First-principles data

* MgYPt4 (F-43m): HSE06 hybrid DFT lowest optical phonon frequency at Γ (imaginary shown as negative) 10.14 1/cm